Within r2SCAN, WCdSr2O6 (#44) is found to have an atomic volume of 14 Å³ per atom.
Within PW91, Zn3Mg2O5 (#44) (+3.6% equibiaxial strain in (010)) is found to have a calculated minimum vertical band gap of 1.380 eV. Experimentally, Zn0.6Mg0.4O (alloy, wurtzite, P63mc) has an optical gap of 4.35 eV (film, 298 K, approximate, excitonic absorption edge, barrier layers, optical transmittance).